First-principles data

crystal  symmetry  system  method  remark  result
Ge2SO3  P21  -  HSE  -  heat of formation -1.3 eV atom⁻¹
Cu2ZnCdV2O8  C2/m  -  r²SCAN-L  doubtful  average electron effective mass 6.17 m_0
Hf2Ti3ZrN6  P-3m1  -  BEEF-vdW  -  D(E) averaged from about 0.4 eV below to about 0.4 eV above EF 0.411 states/eV per atom
PdAuAgIn  I-4m2  -  r²SCAN  -  mean atomic volume 17 A^3/atom
TaW2Nb2  I4/mmm  -  r²SCAN+SOC  -  heat of formation -0.1 eV atom⁻¹
KRbLaYS4  P2/m  -  r²SCAN  -  heat of formation -2.2 eV atom⁻¹
MoCo3  Pm-3m  -  r²SCAN+SOC  -  net magnetic moment μ 0.3 μB per atom
NbTi3CN3  P3m1  -  r²SCAN  -  mean atomic volume 10 A^3/atom
GeSi6C  R3m  at 5 gigapascals  r²SCAN  without LO-TO splitting  top zone-centre optical mode 770 cm-1
MgCd2ZnSe4  P3m1  -  LDA  doubtful: it includes the strain energy of another functional's geometry  heat of formation -0.7 eV atom⁻¹
BaAg2SnS2Te2  C2  -  HISS+SOC  -  mean atomic volume 30 A^3/atom
K2OsO2Cl4  I4/mmm  -  r²SCAN  -  heat of formation -1.5 eV atom⁻¹
SiC  P3m1  +1.5% uniaxial strain along [11-20]  PET-OMAD-S (machine-learned potential)  -  min. optical phonon freq. at Γ (imag. as negative) 159.5 cm-1
Hf3Te2  I4/mmm  (001)-plane biaxial strain: +0.75%  optB88-vdW  -  mean atomic volume 25 A^3/atom
Hf2AgCu  P4/mmm  -  HSE  -  calculated electronic band gap 0.0 eV
AlCu  Cmcm  in the unit cell of SnCu  LDA  -  D(E) averaged from about 0.2 eV below to about 0.2 eV above EF 0.437 states/eV per atom; Fermi velocity averaged over the Fermi surface 9.911 10⁵ m/s